Relaxed structures from a DFT study of SiMe2(NMe2)2 adsorbed on fluorinated rutile TiO2(110), with 5.2 terminal F and 5.2 bridging F per nm²

They can include metastable forms and reference structures, such as a clean host or a free molecule. Learned potentials proposed many of the starting structures, and made any amorphous part.

A slab (C6F12H30N2O72SiTi36), relaxed in r2SCAN+rVV10 with the first 54 atoms held:
159
Lattice="10.9719 0 0 3.3121 10.4601 0 0 0 32" pbc="T T F"
H 0.694 0.504 5
H 3.074 2.247 5
H 5.455 3.991 5
H 7.835 5.734 5
H 10.216 7.477 5
H 12.597 9.221 5
H 6.2 1.511 5.433
O 2.484 1.582 5.391
O 4.865 3.325 5.391
H 8.581 3.255 5.433
H 10.962 4.998 5.433
O 7.245 5.068 5.391
H 2.371 6.741 5.433
O 9.626 6.812 5.391
H 4.751 8.485 5.433
O 12.007 8.555 5.391
H 7.132 10.228 5.433
O 3.415 10.299 5.391
O 6.676 0.872 6.001
O 9.057 2.615 6.001
O 11.438 4.358 6.001
O 2.846 6.102 6.001
O 5.227 7.845 6.001
O 7.608 9.588 6.001
Ti 0 0 7.27
Ti 5.486 0 7.27
O 9.032 0.152 7.27
O 4.321 1.591 7.27
Ti 2.381 1.743 7.27
Ti 7.867 1.743 7.27
O 11.413 1.895 7.27
O 6.701 3.335 7.27
Ti 4.761 3.487 7.27
Ti 10.247 3.487 7.27
O 2.821 3.639 7.27
O 9.082 5.078 7.27
Ti 1.656 5.23 7.27
Ti 7.142 5.23 7.27
O 5.202 5.382 7.27
O 11.463 6.821 7.27
Ti 4.037 6.973 7.27
Ti 9.523 6.973 7.27
O 7.583 7.125 7.27
O 2.871 8.565 7.27
Ti 6.417 8.717 7.27
Ti 11.903 8.717 7.27
O 9.963 8.869 7.27
O 5.252 10.308 7.27
O 6.676 0.872 8.538
O 9.057 2.615 8.538
O 11.438 4.358 8.538
O 2.846 6.102 8.538
O 5.227 7.845 8.538
O 7.608 9.588 8.538
O 2.402 1.735 9.293
O 4.783 3.479 9.293
O 7.164 5.221 9.293
O 9.545 6.965 9.293
O 11.925 8.708 9.293
O 3.334 10.452 9.293
O 8.618 0.723 10.536
Ti 6.681 0.856 10.479
O 4.758 1.001 10.549
O 11 2.467 10.535
Ti 9.062 2.599 10.476
O 7.139 2.744 10.549
O 2.409 4.211 10.535
Ti 11.444 4.343 10.475
O 9.521 4.487 10.548
O 4.79 5.954 10.536
Ti 2.853 6.088 10.476
O 11.901 6.231 10.548
O 7.171 7.697 10.536
Ti 5.235 7.83 10.479
O 3.311 7.975 10.549
O 9.55 9.44 10.536
Ti 7.614 9.574 10.481
O 5.691 9.718 10.549
Ti 1.16 0.829 10.572
Ti 3.542 2.574 10.572
Ti 5.922 4.316 10.576
Ti 8.303 6.058 10.572
Ti 10.684 7.803 10.573
Ti 13.064 9.545 10.575
O 2.393 1.743 11.836
O 4.773 3.484 11.836
O 7.156 5.228 11.836
O 9.537 6.97 11.838
O 11.916 8.713 11.836
O 3.325 10.459 11.836
O 6.688 0.857 12.524
O 9.071 2.602 12.519
O 11.455 4.347 12.52
O 2.865 6.092 12.519
O 5.248 7.837 12.524
O 7.624 9.577 12.527
Ti 5.458 0.044 13.711
Ti 7.834 1.787 13.7
Ti 10.218 3.529 13.689
Ti 12.607 5.278 13.69
Ti 4.016 7.024 13.7
Ti 6.394 8.764 13.711
O 9.028 0.17 13.812
O 4.353 1.558 13.789
O 11.407 1.915 13.816
O 6.735 3.301 13.783
O 2.817 3.659 13.817
O 9.117 5.042 13.789
O 5.199 5.401 13.811
O 11.5 6.786 13.79
O 7.58 7.143 13.816
O 2.907 8.532 13.783
O 9.96 8.886 13.816
O 5.287 10.276 13.788
Ti 10.953 0.037 13.893
Ti 2.364 1.778 13.888
Ti 4.743 3.524 13.893
Ti 7.123 5.267 13.894
Ti 9.504 7.011 13.889
Ti 11.885 8.755 13.895
F 6.69 0.87 15.03
F 9.063 2.607 15.022
F 11.45 4.353 15.028
F 2.864 6.102 15.022
F 5.236 7.839 15.03
F 7.62 9.584 15.034
F 2.41 1.716 15.664
F 4.802 3.449 15.665
F 7.179 5.189 15.665
F 9.568 6.926 15.663
F 11.945 8.678 15.666
F 3.349 10.42 15.664
H 11.149 2.45 16.737
H 2.383 4.063 16.735
H 9.591 4.61 16.777
H 11.765 6.195 16.773
H 9.805 1.639 17.535
H 3.559 5.095 17.544
H 8.418 3.551 17.555
H 13.124 6.995 17.558
C 10.694 2.249 17.716
C 9.272 4.207 17.747
C 2.706 4.431 17.717
C 12.24 6.378 17.745
H 11.406 1.665 18.296
H 3.045 3.574 18.296
N 10.329 3.469 18.41
H 8.937 5.045 18.357
N 1.651 5.146 18.409
H 11.54 6.95 18.353
Si 11.487 4.295 19.424
H 1.972 2.302 19.87
H 10.038 6.277 19.945
C 1.428 3.046 20.45
C 10.593 5.518 20.496
H 11.695 2.513 21.093
H 2.148 3.555 21.095
H 9.883 4.993 21.139
H 11.309 6.035 21.139

A slab (C6F12H30N2O72SiTi36), relaxed in r2SCAN+rVV10 with the first 54 atoms held:
159
Lattice="10.9719 0 0 3.3121 10.4601 0 0 0 32" pbc="T T F"
H 0.694 0.504 5
H 3.074 2.247 5
H 5.455 3.991 5
H 7.835 5.734 5
H 10.216 7.477 5
H 12.597 9.221 5
H 6.2 1.511 5.433
O 2.484 1.582 5.391
O 4.865 3.325 5.391
H 8.581 3.255 5.433
H 10.962 4.998 5.433
O 7.245 5.068 5.391
H 2.371 6.741 5.433
O 9.626 6.812 5.391
H 4.751 8.485 5.433
O 12.007 8.555 5.391
H 7.132 10.228 5.433
O 3.415 10.299 5.391
O 6.676 0.872 6.001
O 9.057 2.615 6.001
O 11.438 4.358 6.001
O 2.846 6.102 6.001
O 5.227 7.845 6.001
O 7.608 9.588 6.001
Ti 0 0 7.27
Ti 5.486 0 7.27
O 9.032 0.152 7.27
O 4.321 1.591 7.27
Ti 2.381 1.743 7.27
Ti 7.867 1.743 7.27
O 11.413 1.895 7.27
O 6.701 3.335 7.27
Ti 4.761 3.487 7.27
Ti 10.247 3.487 7.27
O 2.821 3.639 7.27
O 9.082 5.078 7.27
Ti 1.656 5.23 7.27
Ti 7.142 5.23 7.27
O 5.202 5.382 7.27
O 11.463 6.821 7.27
Ti 4.037 6.973 7.27
Ti 9.523 6.973 7.27
O 7.583 7.125 7.27
O 2.871 8.565 7.27
Ti 6.417 8.717 7.27
Ti 11.903 8.717 7.27
O 9.963 8.869 7.27
O 5.252 10.308 7.27
O 6.676 0.872 8.538
O 9.057 2.615 8.538
O 11.438 4.358 8.538
O 2.846 6.102 8.538
O 5.227 7.845 8.538
O 7.608 9.588 8.538
O 2.403 1.735 9.293
O 4.783 3.478 9.293
O 7.164 5.222 9.293
O 9.546 6.965 9.292
O 11.926 8.708 9.29
O 3.333 10.45 9.293
O 8.62 0.724 10.536
Ti 6.685 0.856 10.478
O 4.759 1 10.548
O 11 2.466 10.535
Ti 9.063 2.603 10.48
O 7.141 2.744 10.549
O 2.409 4.21 10.536
Ti 11.446 4.341 10.479
O 9.522 4.488 10.546
O 4.79 5.954 10.536
Ti 2.853 6.089 10.478
O 11.902 6.231 10.548
O 7.171 7.697 10.535
Ti 5.236 7.83 10.48
O 3.311 7.975 10.547
O 9.552 9.44 10.536
Ti 7.614 9.574 10.479
Ti 13.078 9.555 10.55
O 5.691 9.717 10.547
Ti 1.173 0.837 10.587
Ti 3.548 2.576 10.57
Ti 5.925 4.318 10.578
Ti 8.301 6.056 10.577
Ti 10.682 7.8 10.566
O 2.393 1.739 11.834
O 4.775 3.483 11.834
O 7.157 5.227 11.835
O 9.538 6.971 11.834
O 11.92 8.713 11.83
O 3.327 10.457 11.834
O 6.691 0.863 12.521
O 9.074 2.61 12.525
O 11.451 4.344 12.524
O 2.864 6.091 12.521
O 5.248 7.835 12.525
O 7.62 9.576 12.524
Ti 5.458 0.046 13.699
Ti 7.84 1.793 13.699
Ti 10.225 3.529 13.711
Ti 12.603 5.273 13.699
Ti 4.014 7.018 13.7
Ti 6.393 8.761 13.712
O 9.03 0.174 13.805
O 4.353 1.557 13.785
O 11.409 1.914 13.813
O 6.736 3.303 13.786
O 2.817 3.655 13.811
O 9.117 5.045 13.792
O 5.2 5.401 13.812
O 11.498 6.785 13.781
O 7.581 7.143 13.817
O 2.912 8.532 13.783
Ti 11.883 8.756 13.835
O 9.958 8.887 13.805
O 5.288 10.274 13.791
Ti 10.955 0.036 13.886
Ti 2.366 1.778 13.906
Ti 4.742 3.526 13.897
Ti 7.126 5.266 13.906
Ti 9.506 7.006 13.889
F 6.684 0.871 15.026
F 9.067 2.607 15.033
F 11.452 4.357 15.033
F 2.862 6.088 15.026
F 5.239 7.838 15.034
F 7.626 9.584 15.033
F 11.944 8.683 15.625
F 2.416 1.708 15.671
F 4.8 3.448 15.663
F 7.177 5.192 15.671
F 9.57 6.945 15.665
F 3.346 10.427 15.662
H 8.719 0.336 16.685
H 3.003 8.174 16.7
H 11.836 6.688 16.813
H 9.986 9.207 16.802
C 8.46 0.59 17.719
H 7.759 1.432 17.689
H 3.753 6.92 17.695
C 3.164 7.843 17.731
H 1.8 5.586 17.835
C 12.142 6.483 17.845
C 9.881 9.554 17.836
H 9.21 10.421 17.831
H 9.369 0.909 18.226
H 3.742 8.608 18.245
H 11.246 6.273 18.427
N 12.88 7.595 18.41
H 9.416 8.757 18.414
N 11.161 9.929 18.403
Si 12.092 8.817 19.375
H 14.102 10.298 19.637
H 10.146 7.39 20.083
C 13.395 9.78 20.284
C 10.937 7.969 20.559
H 9.608 0.07 20.922
H 2.994 9.107 20.928
H 11.503 7.287 21.198
H 10.459 8.712 21.2

A slab (C6F12H30N2O72SiTi36), relaxed in r2SCAN+rVV10 with the first 54 atoms held:
159
Lattice="10.9719 0 0 3.3121 10.4601 0 0 0 32" pbc="T T F"
H 0.694 0.504 5
H 3.074 2.247 5
H 5.455 3.991 5
H 7.835 5.734 5
H 10.216 7.477 5
H 12.597 9.221 5
H 6.2 1.511 5.433
O 2.484 1.582 5.391
O 4.865 3.325 5.391
H 8.581 3.255 5.433
H 10.962 4.998 5.433
O 7.245 5.068 5.391
H 2.371 6.741 5.433
O 9.626 6.812 5.391
H 4.751 8.485 5.433
O 12.007 8.555 5.391
H 7.132 10.228 5.433
O 3.415 10.299 5.391
O 6.676 0.872 6.001
O 9.057 2.615 6.001
O 11.438 4.358 6.001
O 2.846 6.102 6.001
O 5.227 7.845 6.001
O 7.608 9.588 6.001
Ti 0 0 7.27
Ti 5.486 0 7.27
O 9.032 0.152 7.27
O 4.321 1.591 7.27
Ti 2.381 1.743 7.27
Ti 7.867 1.743 7.27
O 11.413 1.895 7.27
O 6.701 3.335 7.27
Ti 4.761 3.487 7.27
Ti 10.247 3.487 7.27
O 2.821 3.639 7.27
O 9.082 5.078 7.27
Ti 1.656 5.23 7.27
Ti 7.142 5.23 7.27
O 5.202 5.382 7.27
O 11.463 6.821 7.27
Ti 4.037 6.973 7.27
Ti 9.523 6.973 7.27
O 7.583 7.125 7.27
O 2.871 8.565 7.27
Ti 6.417 8.717 7.27
Ti 11.903 8.717 7.27
O 9.963 8.869 7.27
O 5.252 10.308 7.27
O 6.676 0.872 8.538
O 9.057 2.615 8.538
O 11.438 4.358 8.538
O 2.846 6.102 8.538
O 5.227 7.845 8.538
O 7.608 9.588 8.538
O 2.4 1.737 9.295
O 4.797 3.496 9.297
O 7.156 5.218 9.322
O 9.543 6.968 9.311
O 11.92 8.708 9.32
O 3.312 10.438 9.296
Ti 1.16 0.829 10.434
Ti 6.696 0.864 10.477
O 4.752 1.013 10.534
O 11.006 2.462 10.532
Ti 9.069 2.613 10.479
Ti 3.672 2.671 10.48
O 2.417 4.205 10.531
Ti 11.461 4.346 10.478
Ti 2.857 6.103 10.48
O 7.174 7.701 10.548
Ti 5.25 7.831 10.477
Ti 10.755 7.858 10.531
Ti 7.612 9.596 10.475
O 5.686 9.729 10.536
O 8.62 0.721 10.55
O 7.137 2.752 10.556
Ti 6.052 4.409 10.611
O 9.521 4.492 10.558
O 4.796 5.954 10.558
Ti 8.399 6.131 10.61
O 11.904 6.234 10.556
O 3.31 7.98 10.564
O 9.552 9.443 10.557
Ti 13.102 9.575 10.697
O 0.032 0.008 11.845
O 2.386 1.736 11.805
O 4.749 3.45 11.864
O 7.157 5.237 11.866
O 9.54 6.962 11.852
O 11.922 8.705 11.864
O 6.669 0.882 12.528
O 9.067 2.599 12.528
O 11.464 4.343 12.523
O 2.876 6.076 12.536
O 5.244 7.874 12.539
O 7.608 9.605 12.527
Ti 2.281 1.764 13.547
Ti 7.856 1.767 13.746
Ti 10.236 3.508 13.693
Ti 1.672 5.22 13.742
Ti 4.034 7.006 13.704
Ti 6.43 8.732 13.748
Ti 8.916 10.312 13.682
O 9.02 0.175 13.837
F 4.299 1.519 13.838
O 11.429 1.938 13.843
O 6.727 3.319 13.822
O 9.111 5.038 13.819
O 5.19 5.421 13.845
O 11.524 6.773 13.82
O 7.583 7.173 13.825
O 2.923 8.549 13.84
O 9.983 8.872 13.786
O 2.798 3.59 13.866
Ti 4.806 3.613 13.871
Ti 9.56 6.922 13.908
O 5.317 10.348 13.901
Ti 10.958 0.01 13.969
Ti 7.176 5.269 13.959
Ti 11.965 8.701 13.957
F 6.626 0.859 15.016
F 9.088 2.606 15.028
F 11.44 4.351 15.043
F 2.878 6.088 15.046
F 7.661 9.622 15.041
F 5.242 7.851 15.051
F 4.732 3.335 15.631
F 0.02 0.052 15.735
F 7.148 5.243 15.724
F 9.553 6.985 15.675
F 11.893 8.705 15.715
H 9.21 4.665 16.967
H 5.418 1.581 17.167
H 10.223 3.246 17.235
O 7.305 2.33 17.467
C 9.576 3.973 17.727
H 5.674 4.226 17.707
H 6.591 0.423 17.833
C 6.249 1.461 17.861
H 6.074 5.862 18.244
H 10.181 4.546 18.433
Si 8.143 3.185 18.593
C 5.892 4.832 18.583
H 5.888 1.689 18.87
H 10.564 1.816 18.988
H 5.006 4.851 19.231
N 7.029 4.3 19.306
H 9.703 0.384 19.569
C 9.929 1.437 19.787
N 8.726 2.236 19.915
H 7.666 6.114 20.185
C 7.387 5.087 20.464
H 10.505 1.464 20.72
H 7.545 0.738 20.842
C 7.876 1.776 20.992
H 8.23 4.636 20.987
H 6.99 2.405 21.073
H 6.541 5.159 21.161
H 8.417 1.81 21.946

A slab (C6F12H30N2O72SiTi36), relaxed in r2SCAN+rVV10 with the first 54 atoms held:
159
Lattice="10.9719 0 0 3.3121 10.4601 0 0 0 32" pbc="T T F"
H 0.694 0.504 5
H 3.074 2.247 5
H 5.455 3.991 5
H 7.835 5.734 5
H 10.216 7.477 5
H 12.597 9.221 5
H 6.2 1.511 5.433
O 2.484 1.582 5.391
O 4.865 3.325 5.391
H 8.581 3.255 5.433
H 10.962 4.998 5.433
O 7.245 5.068 5.391
H 2.371 6.741 5.433
O 9.626 6.812 5.391
H 4.751 8.485 5.433
O 12.007 8.555 5.391
H 7.132 10.228 5.433
O 3.415 10.299 5.391
O 6.676 0.872 6.001
O 9.057 2.615 6.001
O 11.438 4.358 6.001
O 2.846 6.102 6.001
O 5.227 7.845 6.001
O 7.608 9.588 6.001
Ti 0 0 7.27
Ti 5.486 0 7.27
O 9.032 0.152 7.27
O 4.321 1.591 7.27
Ti 2.381 1.743 7.27
Ti 7.867 1.743 7.27
O 11.413 1.895 7.27
O 6.701 3.335 7.27
Ti 4.761 3.487 7.27
Ti 10.247 3.487 7.27
O 2.821 3.639 7.27
O 9.082 5.078 7.27
Ti 1.656 5.23 7.27
Ti 7.142 5.23 7.27
O 5.202 5.382 7.27
O 11.463 6.821 7.27
Ti 4.037 6.973 7.27
Ti 9.523 6.973 7.27
O 7.583 7.125 7.27
O 2.871 8.565 7.27
Ti 6.417 8.717 7.27
Ti 11.903 8.717 7.27
O 9.963 8.869 7.27
O 5.252 10.308 7.27
O 6.676 0.872 8.538
O 9.057 2.615 8.538
O 11.438 4.358 8.538
O 2.846 6.102 8.538
O 5.227 7.845 8.538
O 7.608 9.588 8.538
O 2.402 1.735 9.297
O 4.783 3.478 9.298
O 7.164 5.221 9.298
O 9.545 6.964 9.298
O 11.925 8.707 9.298
O 3.334 10.451 9.298
O 8.619 0.722 10.537
Ti 6.682 0.856 10.473
O 11 2.466 10.536
Ti 9.062 2.599 10.469
O 2.409 4.21 10.536
Ti 11.445 4.343 10.466
O 4.791 5.954 10.537
Ti 2.855 6.088 10.469
O 7.171 7.697 10.538
Ti 5.236 7.831 10.473
O 9.551 9.439 10.538
Ti 7.615 9.573 10.475
Ti 1.161 0.829 10.572
O 4.758 1 10.551
Ti 3.543 2.574 10.572
O 7.139 2.743 10.55
Ti 5.923 4.316 10.577
O 9.521 4.487 10.55
Ti 8.303 6.058 10.573
O 11.902 6.231 10.55
Ti 10.686 7.802 10.572
O 3.311 7.975 10.55
Ti 13.065 9.546 10.577
O 5.691 9.718 10.551
O 2.394 1.742 11.841
O 4.775 3.484 11.841
O 7.157 5.227 11.841
O 9.539 6.969 11.842
O 11.918 8.713 11.841
O 3.327 10.458 11.841
O 6.688 0.856 12.526
O 9.07 2.6 12.519
O 11.455 4.346 12.519
O 2.868 6.093 12.519
O 5.249 7.837 12.526
O 7.625 9.577 12.53
Ti 5.461 0.04 13.711
Ti 7.836 1.78 13.699
Ti 10.221 3.524 13.68
Ti 12.612 5.274 13.68
Ti 4.021 7.021 13.698
Ti 6.398 8.761 13.711
O 9.029 0.168 13.815
O 4.354 1.557 13.795
O 11.408 1.915 13.816
O 6.735 3.299 13.789
O 2.818 3.659 13.816
O 9.118 5.04 13.79
O 5.201 5.4 13.815
O 11.502 6.785 13.79
O 7.582 7.142 13.819
O 2.909 8.532 13.789
O 9.961 8.884 13.82
O 5.288 10.276 13.794
Ti 10.955 0.032 13.892
Ti 2.366 1.774 13.883
Ti 4.747 3.52 13.892
Ti 7.126 5.263 13.892
Ti 9.507 7.007 13.883
Ti 11.888 8.75 13.893
F 6.692 0.868 15.034
F 9.067 2.607 15.024
F 11.451 4.353 15.029
F 2.863 6.099 15.024
F 5.238 7.838 15.034
F 7.621 9.582 15.038
F 2.405 1.726 15.666
F 4.795 3.456 15.669
F 7.184 5.187 15.669
F 9.574 6.919 15.665
F 11.947 8.675 15.669
F 3.347 10.429 15.669
H 11.188 2.475 16.708
H 2.35 4.038 16.708
H 9.617 4.642 16.739
H 11.729 6.189 16.739
H 9.83 1.667 17.483
H 8.443 3.574 17.499
H 3.529 5.088 17.484
H 13.102 6.986 17.5
C 10.72 2.271 17.677
C 9.289 4.234 17.702
C 2.685 4.422 17.678
C 12.216 6.378 17.703
H 11.421 1.686 18.269
H 3.031 3.577 18.27
H 8.949 5.065 18.317
H 11.527 6.954 18.317
N 10.346 3.493 18.367
N 1.632 5.147 18.367
Si 11.482 4.31 19.415
H 1.968 2.32 19.859
H 10.031 6.291 19.916
C 1.423 3.064 20.439
C 10.584 5.536 20.475
H 11.69 2.532 21.082
H 2.142 3.575 21.084
H 9.872 5.013 21.119
H 11.297 6.056 21.119

A slab (C6F12H30N2O72SiTi36), relaxed in r2SCAN+rVV10 with the first 54 atoms held:
159
Lattice="10.9719 0 0 3.3121 10.4601 0 0 0 32" pbc="T T F"
H 0.694 0.504 5
H 3.074 2.247 5
H 5.455 3.991 5
H 7.835 5.734 5
H 10.216 7.477 5
H 12.597 9.221 5
H 6.2 1.511 5.433
O 2.484 1.582 5.391
O 4.865 3.325 5.391
H 8.581 3.255 5.433
H 10.962 4.998 5.433
O 7.245 5.068 5.391
H 2.371 6.741 5.433
O 9.626 6.812 5.391
H 4.751 8.485 5.433
O 12.007 8.555 5.391
H 7.132 10.228 5.433
O 3.415 10.299 5.391
O 6.676 0.872 6.001
O 9.057 2.615 6.001
O 11.438 4.358 6.001
O 2.846 6.102 6.001
O 5.227 7.845 6.001
O 7.608 9.588 6.001
Ti 0 0 7.27
Ti 5.486 0 7.27
O 9.032 0.152 7.27
O 4.321 1.591 7.27
Ti 2.381 1.743 7.27
Ti 7.867 1.743 7.27
O 11.413 1.895 7.27
O 6.701 3.335 7.27
Ti 4.761 3.487 7.27
Ti 10.247 3.487 7.27
O 2.821 3.639 7.27
O 9.082 5.078 7.27
Ti 1.656 5.23 7.27
Ti 7.142 5.23 7.27
O 5.202 5.382 7.27
O 11.463 6.821 7.27
Ti 4.037 6.973 7.27
Ti 9.523 6.973 7.27
O 7.583 7.125 7.27
O 2.871 8.565 7.27
Ti 6.417 8.717 7.27
Ti 11.903 8.717 7.27
O 9.963 8.869 7.27
O 5.252 10.308 7.27
O 6.676 0.872 8.538
O 9.057 2.615 8.538
O 11.438 4.358 8.538
O 2.846 6.102 8.538
O 5.227 7.845 8.538
O 7.608 9.588 8.538
O 2.403 1.735 9.298
O 4.782 3.477 9.298
O 7.164 5.221 9.298
O 9.545 6.965 9.295
O 11.925 8.708 9.294
O 3.331 10.449 9.298
O 8.62 0.723 10.537
Ti 6.685 0.856 10.471
O 11 2.466 10.536
Ti 9.064 2.603 10.473
O 2.409 4.21 10.538
Ti 11.446 4.343 10.473
O 9.521 4.488 10.549
O 4.79 5.954 10.538
Ti 2.853 6.089 10.471
O 7.171 7.697 10.536
Ti 5.237 7.83 10.473
O 9.552 9.44 10.537
Ti 7.614 9.575 10.473
Ti 13.085 9.56 10.545
O 5.69 9.718 10.548
Ti 1.18 0.843 10.592
O 4.759 1 10.551
Ti 3.553 2.58 10.569
O 7.14 2.744 10.551
Ti 5.928 4.32 10.581
Ti 8.302 6.058 10.578
O 11.901 6.231 10.55
Ti 10.684 7.802 10.563
O 3.311 7.975 10.55
O 2.392 1.738 11.838
O 4.775 3.483 11.839
O 7.157 5.227 11.839
O 9.538 6.971 11.838
O 11.919 8.713 11.833
O 3.327 10.457 11.838
O 6.692 0.862 12.522
O 9.076 2.609 12.527
O 11.451 4.341 12.526
O 2.864 6.089 12.522
O 5.25 7.836 12.526
O 7.619 9.576 12.526
Ti 5.459 0.045 13.694
Ti 7.842 1.791 13.695
Ti 10.227 3.526 13.712
Ti 12.605 5.269 13.694
Ti 4.017 7.014 13.694
Ti 6.396 8.757 13.712
O 9.03 0.172 13.807
O 4.353 1.557 13.79
O 11.409 1.912 13.819
O 6.737 3.303 13.79
O 2.817 3.655 13.814
O 9.117 5.044 13.796
O 5.2 5.4 13.815
O 11.497 6.783 13.782
O 7.58 7.143 13.818
O 2.911 8.531 13.783
Ti 11.884 8.753 13.82
O 9.958 8.887 13.806
O 5.288 10.274 13.797
Ti 10.957 0.031 13.884
Ti 2.365 1.775 13.907
Ti 4.742 3.522 13.898
Ti 7.127 5.262 13.907
Ti 9.507 7.003 13.883
F 6.687 0.869 15.029
F 9.067 2.603 15.037
F 11.454 4.358 15.037
F 2.861 6.094 15.029
F 5.234 7.838 15.037
F 7.628 9.584 15.037
F 11.942 8.678 15.622
F 2.417 1.71 15.676
F 4.799 3.45 15.667
F 7.177 5.195 15.675
F 9.566 6.945 15.665
F 3.34 10.421 15.666
H 8.74 0.253 16.712
H 11.799 6.662 16.72
H 2.922 8.208 16.736
H 9.956 9.191 16.696
C 8.451 0.495 17.74
H 7.79 1.368 17.705
H 1.791 5.555 17.708
C 12.087 6.416 17.746
H 3.69 6.961 17.728
C 9.803 9.535 17.723
H 9.182 10.436 17.686
C 3.061 7.857 17.762
H 9.351 0.754 18.295
H 11.19 6.138 18.297
H 3.581 8.633 18.322
H 9.27 8.759 18.268
N 12.762 7.532 18.382
N 11.068 9.845 18.363
Si 11.9 8.687 19.372
H 9.907 7.23 19.822
H 13.881 10.141 19.886
C 10.65 7.778 20.399
C 13.122 9.589 20.439
H 11.159 7.062 21.048
H 10.117 8.486 21.038
H 13.638 8.877 21.087
H 12.594 10.301 21.077

A slab (C6F12H30N2O72SiTi36, net moment 2 μB), relaxed in r2SCAN+rVV10 with the first 54 atoms held:
159
Lattice="10.9719 0 0 3.3121 10.4601 0 0 0 32" pbc="T T F"
H 0.694 0.504 5
H 3.074 2.247 5
H 5.455 3.991 5
H 7.835 5.734 5
H 10.216 7.477 5
H 12.597 9.221 5
H 6.2 1.511 5.433
O 2.484 1.582 5.391
O 4.865 3.325 5.391
H 8.581 3.255 5.433
H 10.962 4.998 5.433
O 7.245 5.068 5.391
H 2.371 6.741 5.433
O 9.626 6.812 5.391
H 4.751 8.485 5.433
O 12.007 8.555 5.391
H 7.132 10.228 5.433
O 3.415 10.299 5.391
O 6.676 0.872 6.001
O 9.057 2.615 6.001
O 11.438 4.358 6.001
O 2.846 6.102 6.001
O 5.227 7.845 6.001
O 7.608 9.588 6.001
Ti 0 0 7.27
Ti 5.486 0 7.27
O 9.032 0.152 7.27
O 4.321 1.591 7.27
Ti 2.381 1.743 7.27
Ti 7.867 1.743 7.27
O 11.413 1.895 7.27
O 6.701 3.335 7.27
Ti 4.761 3.487 7.27
Ti 10.247 3.487 7.27
O 2.821 3.639 7.27
O 9.082 5.078 7.27
Ti 1.656 5.23 7.27
Ti 7.142 5.23 7.27
O 5.202 5.382 7.27
O 11.463 6.821 7.27
Ti 4.037 6.973 7.27
Ti 9.523 6.973 7.27
O 7.583 7.125 7.27
O 2.871 8.565 7.27
Ti 6.417 8.717 7.27
Ti 11.903 8.717 7.27
O 9.963 8.869 7.27
O 5.252 10.308 7.27
O 6.676 0.872 8.538
O 9.057 2.615 8.538
O 11.438 4.358 8.538
O 2.846 6.102 8.538
O 5.227 7.845 8.538
O 7.608 9.588 8.538
O 2.4 1.736 9.297
O 4.797 3.496 9.299
O 7.155 5.218 9.323
O 9.543 6.968 9.312
O 11.918 8.708 9.321
O 3.313 10.439 9.298
Ti 1.162 0.832 10.434
Ti 6.697 0.863 10.469
O 4.752 1.014 10.536
O 11.005 2.461 10.533
Ti 9.067 2.615 10.468
Ti 3.675 2.673 10.486
O 2.417 4.205 10.53
Ti 11.463 4.344 10.466
Ti 2.858 6.104 10.469
Ti 5.25 7.831 10.467
Ti 10.756 7.858 10.532
Ti 7.611 9.597 10.467
O 5.686 9.73 10.536
O 8.62 0.721 10.55
O 7.137 2.752 10.558
Ti 6.054 4.412 10.611
O 9.522 4.491 10.561
O 4.796 5.955 10.558
Ti 8.402 6.134 10.614
O 11.904 6.233 10.558
O 7.174 7.703 10.55
O 3.309 7.98 10.564
O 9.55 9.444 10.559
Ti 13.103 9.576 10.7
O 0.031 0.006 11.848
O 2.385 1.739 11.807
O 4.747 3.453 11.867
O 7.157 5.239 11.871
O 9.54 6.961 11.855
O 11.921 8.705 11.867
O 6.673 0.881 12.528
O 9.065 2.598 12.527
O 11.47 4.338 12.523
O 2.877 6.076 12.536
O 5.241 7.873 12.539
O 7.603 9.608 12.527
Ti 2.278 1.769 13.55
Ti 7.856 1.771 13.743
Ti 10.236 3.513 13.682
Ti 1.671 5.226 13.74
Ti 4.032 7.007 13.7
Ti 6.423 8.732 13.746
Ti 8.912 10.315 13.674
O 9.024 0.176 13.841
F 4.298 1.52 13.842
O 11.427 1.929 13.844
O 6.721 3.309 13.82
O 9.117 5.024 13.823
O 11.536 6.765 13.825
O 7.576 7.188 13.838
O 2.922 8.549 13.847
O 9.978 8.878 13.794
O 2.802 3.586 13.874
Ti 4.807 3.619 13.878
O 5.188 5.422 13.85
Ti 9.549 6.925 13.916
O 5.314 10.354 13.905
Ti 10.947 0.005 13.973
Ti 7.185 5.276 13.96
Ti 11.95 8.688 13.958
F 6.626 0.86 15.011
F 9.089 2.604 15.025
F 11.444 4.341 15.039
F 2.881 6.084 15.047
F 7.658 9.63 15.038
F 5.235 7.856 15.053
F 4.74 3.338 15.64
F 0.019 0.051 15.739
F 7.15 5.233 15.727
F 9.56 6.97 15.686
F 11.892 8.706 15.718
H 9.202 4.632 16.978
H 5.434 1.552 17.162
H 10.253 3.234 17.2
O 7.338 2.259 17.453
C 9.594 3.931 17.717
H 5.739 4.165 17.734
H 6.599 0.354 17.768
C 6.274 1.395 17.838
H 6.137 5.777 18.34
H 10.192 4.502 18.431
Si 8.196 3.086 18.581
C 5.949 4.736 18.636
H 5.934 1.595 18.86
H 10.643 1.752 18.903
N 7.08 4.175 19.347
H 5.058 4.731 19.277
H 9.794 0.287 19.411
C 10.018 1.327 19.686
N 8.812 2.114 19.869
H 7.716 5.947 20.301
C 7.432 4.912 20.538
H 10.602 1.307 20.614
H 7.653 0.56 20.734
C 7.977 1.592 20.931
H 8.271 4.436 21.046
H 7.085 2.207 21.053
H 6.582 4.96 21.23
H 8.528 1.585 21.88
